First-principles data

Task: estimate the r2SCAN + Boltzmann transport with a constant mean free path result for SnGaSr in P63/mmc, no. 194 (relaxed using the r2SCAN functional) (remark: this method missed its lab check; so anisotropic that a polycrystal's value can lie far from the mean).
Answer: ordinary weak-field Hall coefficient at 295 K (negative if electron-like) (field along a) -26.4 ×10⁻¹⁰ m³/C, ordinary weak-field Hall coefficient at 295 K (negative if electron-like) (field along c) -4.03 ×10⁻¹⁰ m³/C and ordinary weak-field Hall coefficient at 295 K (negative if electron-like) (averaged over directions) -18.9 ×10⁻¹⁰ m³/C

Task: estimate the rev-vdW-DF2//r2SCAN+rVV10 result for the reaction N-H* + HfCp2Me2 → N-Hf(C5H5)2Me* + CH4 (HfCp2Me2 = bis(cyclopentadienyl)dimethylhafnium) on NH2/NH3-terminated AlN(0001), with NH2 on 3/4 and NH3 on 1/4 of the topmost Al atoms (A = 1.00 nm² per cell) (remark: not checked against measurements; the polar slab has an unscreened field).
Answer: reaction energy (from the separated reactants to the adsorbed products) -0.18 eV, reaction energy (from the separated reactants to the separated products) 0.03 eV, reaction energy (from the separated reactants to the separated products, with the surface annealed) -0.26 eV and desorption energy of the gaseous product 0.22 eV

Task: estimate the r2SCAN+rVV10 result for CF adsorbate on dimerized Si0.5Ge0.5(100), 2×1 reconstruction, every dimer atom carrying exactly one H (coverage 0.82 per nm², reacted: CHF (with H from the surface, on Ge and Si)) (remark: one random arrangement of the alloy).
Answer: net Bader charge on the adsorbate's original atoms -1.12 e, vacuum level shift on adsorption 0.13 eV and magnitude of the adsorbate's Hirshfeld spin moment 0.05 μB

Task: estimate the DLPNO-CCSD(T)/CBS//B3LYP-D4 plus ωB97M-V/SMD solvation result for the aqueous cleavage of the Si-N bond of Si(OH)F2-NHSiH3 (a cluster model of silicon nitride) by HF (3 further explicit waters, etchant at 1 mol/L, associative path) (remark: this method missed its lab check; ωB97M-V's Si-N barriers are far below those from measured etch rates).
Answer: Gibbs energy barrier at 25 °C (largest rise from the reactants or any minimum reached first) 44.8 kJ/mol and log10 of the Eyring rate per bond in s⁻¹ (25 °C, 1 mol/L of etchant) 4.9

Task: estimate the rev-vdW-DF2 result for the band of the Si-O stretch of O bonded to Ga and Si (one mode per cell) at the reacting site after the step O-H* + GaMe3 → O-GaMe2* + CH4 on α-cristobalite SiO2(101) surface with 4.9 single silanol groups per nm² (in-plane cell area of 1.6 nm²) (remark: such values missed their lab check in r2SCAN+rVV10; the product may have lower forms).
Answer: harmonic wavenumber 977 cm-1

Task: estimate the HSE06 + transition-state theory with r2SCAN prefactors result for an O vacancy in amorphous In-Ga oxide (In:Ga = 1:1) (180-atom sample no. 7) (remark: a learned potential made the glass; not checked against measurements; corrected for the glass's own relaxation).
Answer: activation energy of the defect's diffusivity (charge +2, 100 to 400 °C) 1.23 eV and log10 of the diffusivity's Arrhenius prefactor in cm²/s (charge +2, 100 to 400 °C) -3.0

Task: estimate the HISS result for an O vacancy with added 2 F near the interface of amorphous Al2O3 on amorphous InGaZn4O7 (5.2 Å into the amorphous Al2O3 from interface 1) (remark: one site in one model; shallow levels aren't counted; includes a wider rearrangement of the stack).
Answer: stable charge across the gap of amorphous InGaZn4O7 0.00 e

Task: estimate the HSE06 result for a Ti interstitial defect in β-trisilicon tetranitride in P63/m, no. 176 (charge +2, spin 1, about S6 symmetry, nucleus: Si with 4 N at 1.72 to 1.75 Å, 4.54 Å from the atom with the most spin, mean of 6 alike).
Answer: net spin on the atom (in its Voronoi cell) 0.001 electrons

Task: estimate the r2SCAN result for an O interstitial defect in tantalum disilicide in P6222, no. 180 (remark: not checked against measurements).
Answer: formation energy relative to that of O's most stable site (extreme Ta-rich limit, where a native defect costs no energy) 0.79 eV, formation energy relative to that of O's most stable site (extreme Si-rich limit, where a native defect costs no energy) 1.74 eV and formation energy relative to that of O's most stable site (chemical potentials midway between their two extremes) 0.00 eV

Q: What does r2SCAN+rVV10 give for monoclinic (P21/c) ZrO2 with Er on 6.25% of the cation sites and compensating vacancies on 1.56% of the O sites (stress-free, one quasi-random Zr30Er2O63 cell)?
A: The mean Bader charge of Er is 2.21 e, the mean Bader charge of Zr is 2.68 e and the mean Bader charge of O is -1.35 e.

Task: estimate the HSE06 on r2SCAN+rVV10 geometries result for lanthanum-doped AlN, hexagonal BN-like polymorph with planarity enforced, 16.7% cation-site doping (-1% biaxial strain relative to the wurtzite phase's (0001) plane, one Al40La8N48 SQS cell) (remark: this method missed its lab check).
Answer: computed band gap (counting any defect levels) 2.76 eV

Task: estimate the r2SCAN+rVV10 result for perovskite SrTiO3 with 1 Y for Ti and 1 Ta for Ti in 8 formula units (lowest arrangement found, stress-free, space group P1) (remark: not checked against measurements).
Answer: share of O in the valence band edge 0.96, share of Ti in the conduction band edge 0.80, share of Ta in the conduction band edge 0.12 and share of O in the conduction band edge 0.06

Task: estimate the HSE06 on r2SCAN+rVV10 geometries result for t-phase ZrO2 (space group P42/nmc) with 3.12 cation% Sc and 3.12 cation% Ta (0 GPa, Zr30ScTaO64 quasirandom supercell, single configuration) (remark: not checked against measurements).
Answer: computed band gap (counting any defect levels) 5.56 eV

Task: estimate the r2SCAN on HSE06 geometries result for a Mo interstitial defect in monoclinic hafnium dioxide (charge +3, spin 1/2, about C1 symmetry, nucleus: Mo with 7 O at 2.03 to 2.29 Å and 1 Hf at 2.50 Å, part of the defect and with the most spin) (remark: transition-metal guests' couplings missed their lab check; the orbital term is left out, and may be large).
Answer: isotropic ⁹⁵Mo hyperfine coupling a 37.2 MHz and axial ⁹⁵Mo hyperfine coupling b (A∥ = a + 2b) -23.0 MHz

Task: estimate the r2SCAN+rVV10 result for one Al atom on defect-free freestanding single-layer 1H-WS2 (relaxed adsorption geometry).
Answer: Bader charge of Al 0.98 e, shortest Al-S distance 2.59 Å and shortest Al-W distance 3.34 Å

Task: estimate the ωB97M-V/C-PCM//B3LYP-D4 result for the aqueous cleavage of the Si-O bond of Si(OH)3-OTi(OH)3 (a cluster model of a silicate of Ti) by water (3 further explicit waters, in pure water, associative path) (remark: this method missed its lab check; the change with temperature is unreliable; the metal has fewer neighbors than in many solids, so may react far more easily than its film; the metal may hold too few waters; forms with a further bridge, which can be much lower, were left out).
Answer: log10 of the Eyring rate per bond in s⁻¹ (80 °C, in pure water) 1.1 and log10 of the Eyring rate per bond in s⁻¹ (160 °C, in pure water) 1.4

Task: estimate the r2SCAN result for a-InGaZnO (In:Ga:Zn = 2:3:1) with one O atom replaced by F (on a threefold O site with Ga (1.86, 1.87 Å) and In (2.30 Å) neighbors in the defect-free host, Fermi energy at the conduction band edge, with respect to ½F2 and ½O2) (remark: a learned potential made the glass; not checked against measurements; one site in one model).
Answer: formation energy (charge +1) -0.81 eV and formation energy (charge -1) 0.71 eV

Task: estimate the HSE06 (relaxed in HSE06) result for V_O in a-In-Ga-Zn-O (In:Ga:Zn = 3:2:1) (174-atom cell, configuration 6) (remark: a learned potential made the glass; not checked against measurements; the RPA puts such levels lower in energy).
Answer: transition level below conduction band (+2/0, between each charge's most stable site) -0.27 eV

Q: What does B2GP-PLYP-D3(BJ)//ωB97X-D3(BJ) give for the gas-phase dissociation AlMe3 → AlMe2 + CH3 (remark: not checked against measurements)?
A: The bond dissociation energy at 0 K is 3.44 eV.

Task: estimate the HSE06 result for Sn on Ge's site next to a vacancy of Ge in diamond-cubic Ge in Fd-3m (net spin 1 μB at charge -1 and 0 μB at charge -2) (remark: it has rearranged away from the named sites; depends on the cell's size).
Answer: transition level above valence band (-1/-2) 0.34 eV and transition level below conduction band (-1/-2) 0.45 eV

Task: estimate the ωB97M-V//ωB97X-D3(BJ) result for the gas-phase dissociation Me-amd⁻ → CH3NCCH3⁻ + NMe (parent molecule: the neutral radical of the N,N'-dimethylacetamidinato ligand) (remark: not checked against measurements).
Answer: dissociation energy at 0 K 4.52 eV

Q: What does PBE0-D3(BJ)//ωB97X-D3(BJ) give for the gas-phase dissociative electron attachment e⁻ + RhH2Cl → RhH2 + Cl⁻ (remark: not checked against measurements; a species has a lower, rearranged form)?
A: The thermochemical threshold energy at 0 K is -0.43 eV.

Task: estimate the B2GP-PLYP-D3(BJ)//ωB97X-D3(BJ) result for the gas-phase dissociative electron attachment e⁻ + Ru(acac)(CO)2 → Ru(CO)2 + acac⁻ (acac: acetylacetonato) (remark: not checked against measurements).
Answer: thermochemical threshold energy at 0 K 1.52 eV

Task: estimate the detailed balance with unit sticking on optB88-vdW//rev-vdW-DF2 result for NHNH on N-terminated ε-TaN(10-11) (remark: the same calculation in rev-vdW-DF2 missed its lab check on binding energies).
Answer: log10 of the desorption rate constant in s⁻¹ (200 °C) -30.0, log10 of the desorption rate constant in s⁻¹ (300 °C) -21.7 and log10 of the desorption rate constant in s⁻¹ (400 °C) -16.0

Q: What does ωB97M-V//ωB97X-D3(BJ) give for the gas-phase dissociation SiBr(NMe2)2⁺ → SiBr(NMe2) + NMe2⁺ (remark: not checked against measurements; a ground state's spin is unsure; the ion is taken intact, though it has a lower isomer)?
A: The dissociation energy at 0 K is 4.96 eV.

Q: What does B2GP-PLYP-D3(BJ)//ωB97X-D3(BJ) give for the electron-induced dipolar dissociation of gaseous CrOCl into O⁻ and CrCl⁺ (remark: not checked against measurements; spin-contaminated)?
A: The thermochemical threshold energy at 0 K is 11.42 eV.

Q: What does HSE06 on r2SCAN geometries give for an O atom (bonded to 1 In and 3 Zn; 2.47 Å from the defect) at interstitial H (charge -1; as H on metal; nearest metals Ga at 1.7 Å, Zn at 1.8 Å, Zn at 2.6 Å, In at 3.0 Å and Ga at 3.1 Å) in melt-quenched amorphous InGaZnO4 (quench rate 270 K/ps) (remark: such values missed their lab check; a learned potential made the glass; usually not the lowest form at this charge)?
A: The quadrupole coupling C_Q of ¹⁷O is -2.55 MHz.

Task: estimate the LDA on r2SCAN+rVV10 geometries result for a (001)-oriented SrRuO3/P4mm-BaTiO3/SrRuO3 heterostructure with RuO2-terminated electrodes under short-circuit boundary conditions (17 cation planes thick, ending in BaO, cubic perovskite SrRuO3 strained to fit the film, abrupt single-domain model, with Sr in place of all the outermost cations at its top interface, polarized toward the top interface) (remark: not checked against measurements; sensitive to spin; a band edge may be pinned at the Fermi level; sensitive to spin in the reference capacitor).
Answer: shift of the top interface's electron barrier from the stoichiometric interface's 0.03 eV

Task: estimate the r2SCAN result for an O atom (bonded to 2 In and 1 Ga; 2.78 Å from the defect) at interstitial H (charge -1; as H on metal; nearest metals Ga at 1.6 Å, Ga at 2.4 Å, Zn at 2.5 Å, Zn at 3.0 Å and In at 3.5 Å) in amorphous In-Ga-Zn-O (In:Ga:Zn = 2:2:1) (remark: such values missed their lab check; a learned potential made the glass; usually not the lowest form at this charge; includes a lasting rearrangement of the glass).
Answer: quadrupole coupling C_Q of ¹⁷O 5.43 MHz and field-gradient asymmetry η 0.59

Task: estimate the HSE06 ΔSCF on r2SCAN geometries result for a N interstitial in gallium(III) nitride (charge +3, atom: Ga with 3 N at 1.87 to 1.88 Å, 2.5 Å from the defect) (remark: such values missed their lab check, which had only other elements).
Answer: core-level Ga 2p binding-energy shift (relative to the perfect crystal) 2.11 eV

Q: What does HSE06 on r2SCAN geometries give for a Zn atom (bonded to 4 O at 1.94 to 2.03 Å) in amorphous gallium zinc oxide with an atomic Ga:Zn ratio of 2:1 (quenched structure 2, no defects) (remark: such values missed their lab check; a learned potential made the glass)?
A: The quadrupole coupling C_Q of ⁶⁷Zn is 28.7 MHz.

Q: What does ωB97M-V//ωB97X-D3(BJ) give for the decomposition of gaseous CH2FCHF2⁻ (loosely associated fragments) into neutral CH2FCHF and the F⁻ anion (parent molecule: 1,1,2-trifluoroethane) (remark: not checked against measurements; the ion is at best metastable)?
A: The dissociation energy at 0 K is 1.26 eV.